- O vacancy with added N near the amorphous Al2O3/amorphous InGaZn4O7 interface, distance from interface 1 into the amorphous InGaZn4O7: 2.2 Å: r²SCAN (remark: one site in one model; the glass itself may hold the carrier; the same calculation in HSE06 missed its lab check) (0/-1) charge transition level above the a-InGaZn4O7 VBM 1.02 eV
- O vacancy in the vicinity of the a-InGaZn4O7/a-HfO2 interface, at a depth of 6.7 Å in amorphous InGaZn4O7 from interface 1, with 2 Ga and 1 Zn nearest neighbors: HISS (remark: one site in one model; one charge is only metastable; the glass itself may hold the carrier; not converged with the cell's size; a lower structure may be missing; the same calculation in HSE06 missed its lab check) (+2/0) charge transition level above the a-InGaZn4O7 VBM 3.54 eV